Computed values

HSE06 hybrid DFT run on ordered Ni2Ge0.5Si0.5 (Pnma) finished: computed Eg = 0.00 eV
HSE06 hybrid DFT run on Li4Y3PaTe8 (R-3m) finished: computed Eg = 0.00 eV
HSE06 hybrid DFT run on KCaAsS4 (P21/m) finished: computed Eg = 3.00 eV
HSE06 hybrid DFT run on Ac2PuO6 (Pnnm) finished: computed Eg = 2.77 eV